First-principles data

Q: What does vdW-DF3-opt2 give for ordered Hf0.5Zr0.5O2 (space group Pc)?
A: The energy of mixing ΔE_mix (reference states: HfO2 and ZrO2, both in space group Pca21) is 0.307 meV per atom.